Calculated properties

* tetragonal Br4CsH2K [I422, #97], in the unit cell of CsKH2Cl4: DFT-PBEsol (remark: doubtful: two programs disagree under PBEsol; without LO-TO splitting) highest Γ-point phonon frequency 1101 cm⁻¹
* monoclinic CuGe3NiO8 [Cm, #8], (100) biaxial strain, ε = -1.5%: DFT-HSE06 (remark: without LO-TO splitting) highest Γ-point phonon frequency 777 cm⁻¹